Calculated properties

HSE predicts that Ag₅CuB₁₀O₁₈ in P2₁ has a theoretical lowest direct bandgap of 3.13 eV. r²SCAN gives NiGeSi₂P₄ in I-42m a theoretical lowest direct bandgap of 0.60 eV.